DFT results

DFT-PBEsol gives ScGaN₂ (P1) a one-third of the trace of the high-frequency dielectric tensor of 6.553 and a long-wavelength refractive index n∞ averaged over polarisation directions of 2.560.

DFT-PBEsol predicts that Sr2Hf3O8 (C2/m) has a one-third of the trace of the high-frequency dielectric tensor of 3.829 and a long-wavelength refractive index n∞ averaged over polarisation directions of 1.957.